Calculated properties

formula & space group & case & method & remark & lowest zone-center optical phonon frequency (negative if imaginary) [cm⁻¹] \\
\hline
CaZnTi$_2$O$_6$ & P4/mmm & - & rigid-ion Morse (force field) & - & -118.1 \\
Sn3Ge5 & P3m1 & at 2 GPa & DFT (PBE) & - & 27.79 \\
HfPN$_3$ & Amm2 & - & PET-MAD-S 1.6 (machine-learned potential) & - & -41.43 \\
LaHg$_2$ & P6/mmm & (0001) in-plane biaxial strain of -3%, no out-of-plane cell relaxation & r2SCAN meta-GGA & doubtful: differences from other cells or methods may come from unequal k-meshes, smearings or other settings & 48.01 \\